| Formula | System | Theory | Remark | Result |
|---|---|---|---|---|
| clean TiN(100) surface | reaction [C6H6N]* + RuCp2 → C5H5* + [C6H6N]Ru(C5H5) (RuCp2 = bis(cyclopentadienyl)ruthenium) at a full inhibitor layer of aniline (bound by aniline → C6H6N* + ½ H2; 4.5 per nm²), less one molecule per cell,, in-plane cell area 1.78 nm², pressure of the gas 10 Pa | transition-state theory on r2SCAN+rVV10 | not checked against measurements; from a constrained structure, not a true saddle; with estimated vibrations | log10 of the prefactor of the reaction from the adsorbed state in s⁻¹ (250 °C) 12.8; log10 of the rate constant of the reaction from the adsorbed state in s⁻¹ (250 °C) -36.5 |
| In-Ga-Zn oxide (amorphous, 4:1:1 metal atomic ratio) | O atom (bonded to 3 In and 1 Zn; 2.96 Å from the defect) at interstitial H (charge -1; as H on metal; nearest metals Zn at 1.8 Å, In at 1.8 Å, In at 2.8 Å, Ga at 2.9 Å and In at 3.0 Å) | HSE06 on r2SCAN geometries | such values missed their lab check; a learned potential made the glass; usually not the lowest form at this charge | quadrupole coupling C_Q of ¹⁷O -2.81 MHz |
| N on O's site in amorphous In-Ga oxide (In:Ga = 1:2) | at an O site originally bonded to Ga at 1.79 Å, Ga at 1.83 Å | HSE06 hybrid DFT | a learned potential made the glass; not checked against measurements, and a related check on crystals missed; a single hole may be bound too weakly; one site in one model | transition level below conduction band (+1/0) 0.80 eV; transition level below conduction band (0/-1) 1.00 eV; transition level above valence band (+1/0) 2.23 eV; transition level above valence band (0/-1) 2.03 eV |
| wz-AlN:Be,Sn with 4.17% Be and 4.17% Sn as percentages of all cation sites | fully relaxed, single Al44Be2Sn2N48 SQS | r2SCAN+rVV10 | - | volume per cation site 20.87 Å³; c/a ratio 1.603; mean internal parameter u 0.3813 |
| gas-phase reaction ZnH(OH) → ZnH + OH | - | a collision-limit estimate on ωB97M(2)//PBE0-D3(BJ) | not checked against measurements | log10 of an upper bound on the high-pressure rate constant in s⁻¹ (200 °C) -30.8; log10 of an upper bound on the high-pressure rate constant in s⁻¹ (300 °C) -22.4; log10 of an upper bound on the high-pressure rate constant in s⁻¹ (400 °C) -16.6 |
| dehydrated amorphous SiO2 with 1.4 free OH groups per nm² and strained, exposed Si atoms | reaction SiHCl3 → SiHCl2* + Cl* (opening one of the surface's Si-O bonds), A = 1.45 nm² per cell | rev-vdW-DF2//r2SCAN+rVV10 | not checked against measurements; one patch of a glass that a learned potential made; the slab has a lower form | reaction energy (from the separated reactants to the adsorbed products, with the surface annealed) -1.28 eV |
| AlN(0001) slab in which three of every four top aluminum atoms carry NH2 and the fourth carries NH3 | (1,3-cyclohexadiene)(p-cymene)ruthenium adsorbed, in-plane cell area 1.00 nm², pressure of the gas 10 Pa | transition-state theory on optB88-vdW//r2SCAN+rVV10 | not checked against measurements; crowded by its periodic images; the polar slab has an unscreened field | log10 of the equilibrium fractional coverage by the intact molecule, ignoring reactions (250 °C) -3.8 |
| O2* → 2 O* on C2H5-precovered Ru(0001) (5.9 C2H5/nm²) | in-plane cell area 1.02 nm² | harmonic transition-state theory on r2SCAN+rVV10//rev-vdW-DF2 | the same calculation in rev-vdW-DF2 missed its lab check on clean surfaces' barriers; an adsorbed state may be short-lived; no saddle was found on the path | log10 of the forward rate constant in s⁻¹ (200 °C) 13.0; log10 of the forward rate constant in s⁻¹ (300 °C) 13.1; log10 of the forward rate constant in s⁻¹ (400 °C) 13.1 |